Calculated properties

the unimolecular decomposition of RhBr3(g) to RhBr2(g) and Br(g) was studied in CCSD(T)//ωB97X-D3(BJ) (remark: not checked against measurements; a ground state's spin is unsure), where its 0 K bond dissociation energy equals 1.85 eV.
Within r²SCAN with HSE06 band edges, the point defect Rh_Si in 4H-silicon carbide (2b site, 4-fold coordinated by C, average neighbour distance 1.89 Å, at the chemical potentials giving the lowest formation energy, μ_Rh = -1.1 eV and μ_Si = -0.59 eV referenced to the elements) (remark: an unsure finite-size correction; not checked against measurements) is found to have a formation energy at the VBM for charge state -3 of 13.91 eV.
Within PBEsol, perovskite-type LaInO3 (equilibrium Pnma lattice, pseudocubic axes a, b, c from shortest to longest) (remark: the same calculation in PBEsol on the r2SCAN+rVV10 structure missed its lab check) is found to have an electronic dielectric constant along a of 4.84, a relative permittivity at optical frequencies for E ∥ b of 5.00 and a high-frequency relative permittivity parallel to the c axis of 5.00.
I⁻ production by DEA to gas-phase ReI5 with ReI4 as the neutral fragment was studied in B2GP-PLYP-D3(BJ)//ωB97X-D3(BJ) (remark: not checked against measurements), where its thermodynamic threshold (T = 0 K) equals -1.05 eV.
a single Ti adatom on Cu(100) was studied in transition-state theory on r²SCAN+rVV10 (remark: this method missed its lab check on barriers; the prefactor is assumed, and may be tenfold off), where its exchange rate per path with a surface atom at 25 °C equals 0.0034 s⁻¹, its exchange rate per path with a surface atom at 100 °C equals 3.5 s⁻¹, its exchange rate per path with a surface atom at 250 °C equals 9700 s⁻¹ and its exchange rate per path with a surface atom at 400 °C equals 780000 s⁻¹.
The reaction Cr* + 3 Hhfac(g) → Cr vacancy holding 3 H + Cr(hfac)3(g) at a top Cr atom (originally bonded to 5 O) on bare Cr2O3(01-12) (1.32 nm² cell) was studied in HSE06-D3(BJ)//r²SCAN+rVV10 (remark: r2SCAN+rVV10 missed its lab check on which materials etch), where its overall energy of reaction per atom etched equals -2.30 eV.
The etch step (*Si)(*SiH)2SiH + H2O(g) + H2O(g) → (*Si)(*SiH)2Si(OH) + H2(g) + H2O(g) (H2O replacing H, with a second H2O as the proton's relay) on Si(110), with one H on each top Si atom (1.25 nm² cell) was studied in transition-state theory on HSE06-D3(BJ)//r²SCAN+rVV10 with a ωB97M-V cluster correction (remark: r2SCAN+rVV10 missed its lab check on barriers), where its base-10 logarithm of the first-order rate constant in s⁻¹ for reaction of the adsorbed reactant at 25 °C equals -16.5, its base-10 logarithm of the first-order rate constant in s⁻¹ for reaction of the adsorbed reactant at 250 °C equals -5.7 and its base-10 logarithm of the first-order rate constant in s⁻¹ for reaction of the adsorbed reactant at 600 °C equals 0.0.
Within optB88-vdW//r²SCAN+rVV10, the reaction BuSH → SBu* + H* (by S-H scission; BuSH = butanethiol) on amorphous MoO3 slab with a surface OH density of 4.1 per nm², modeling the native oxide on molybdenum (simulation cell cross-section 1.46 nm²) (remark: r2SCAN+rVV10 missed its lab check on barriers; from a constrained structure, not a true saddle; one patch of a glass that a learned potential made) is found to have an activation barrier relative to the adsorbed state of 1.28 eV and a saddle-point energy relative to the isolated reactants of 0.25 eV.
Within r2SCAN, the N dopant at the O site of amorphous In-Ga-O with cation ratio In:Ga = 1:5 (O site originally coordinated by two Ga (1.85, 1.86 Å) and one In (2.18 Å), Fermi level at the CBM, referenced to ½N2 and ½O2) (remark: a learned potential made the glass; not checked against measurements, and a related check on crystals missed; one site in one model) is found to have a charged-state formation energy (q = +1) of 4.94 eV and a charged-state formation energy (q = -1) of 4.08 eV.
Within PBE0-D3(BJ)//ωB97X-D3(BJ), Cl atom elimination from IrHCl3 upon gas-phase electron capture to leave the IrHCl2⁻ anion (remark: not checked against measurements) is found to have a thermodynamic threshold (T = 0 K) of -0.36 eV.
An O atom (bonded to 2 In, 1 Ga and 1 Zn; 2.79 Å from the defect) at an O vacancy holding one H (charge -1; as H on metal; the missing O was bonded to 4 In; nearest metals Ga at 1.7 Å, In at 1.7 Å, In at 1.8 Å, In at 3.2 Å and Zn at 3.6 Å) in amorphous In-Ga-Zn oxide (In:Ga:Zn = 4:1:1) was studied in LAK on r²SCAN geometries (remark: such values missed their lab check; a learned potential made the glass; it may ionize in a larger cell; metals trap two of the electrons, and in HSE06 such forms are almost never as stable as charge +1), where its oxygen-17 quadrupolar coupling C_Q equals -1.40 MHz.
Within ωB97M-V/SMD//B3LYP-D4 with no outer waters, the substitution equilibrium [Hf(OH)6]²⁻ + C6H8O7 ⇄ [Hf(C6H5O7)(OH)3]²⁻ + 3 H2O in aqueous medium (ligand, in any protonation state: citrate) (remark: not checked against measurements, and ωB97M-V/SMD's mean absolute error on binding constants is 8.1 log units) is found to have a base-10 logarithm of the equilibrium constant at 25 °C of 28.9 and a standard Gibbs free energy of reaction at 25 °C of -164.9 kJ mol⁻¹.
Within RPBE//rev-vdW-DF2, Mo(NH2)(PF3) adsorbed on Mo/N-terminated β-Mo2N(001) (remark: the same calculation in rev-vdW-DF2 missed its lab check; some starts fell apart, so it may be short-lived) is found to have a formation energy referenced to solid Mo and gas-phase HF, PH3, NH3 and H2 of -0.86 eV.
Within HSE06+rVV10 on r²SCAN+rVV10 geometries, one Cr atom on suspended single-layer h-BN with a double vacancy (adatom binding site, substrate supercell of 70 atoms) is found to have an E_HOMO vs. vacuum level on the side with the atom of -5.00 eV and an E_LUMO vs. vacuum level on the side with the atom of -2.48 eV.
Within PBEsol on rescaled r²SCAN geometries, an unsupported 0.43-nm-thick nanosheet with (001) faces, made of orthorhombic TiSi2 (titanium disilicide) (space group Fddd) (slab of 2 atomic planes, indexed with a shortest and c longest) (remark: this method missed its lab check on elements' work functions) is found to have a work function Φ of 4.03 eV.
Within PBE0-D3(BJ), gaseous RhCp(CO)(NMe3) is found to have a shortest Rh-C bond length (center to ligand) of 1.804 Å, a max. Rh-C bond length (central atom to ligand) of 2.318 Å, a d(Rh-N), centre to ligand of 2.171 Å, a q_IAO of the central Rh of 0.46 e and a Bader charge of the central Rh atom of 0.43 e.